Computed values

With DFT (PBE), we obtain for W3AlMo2N6 (Cm) (remark: doubtful: the cell and its end members may not have kept one structure) an energy of mixing from WMoN2 and WAlN2 in the Cm structure of -3.899 meV/atom.